When Ag7Ni2 [I4/mmm] (started as Immm) is calculated with r2SCAN, the energy of formation is 0.1 eV per atom.